## ZnMn2O4 (space group I41/amd), neutral Mn-on-Zn antisite, 28-atom cell
PBEsol results
remark: not the ground state
net spin moment of the cell: 36.94 μB
largest spin moment on one atom: 3.688 μB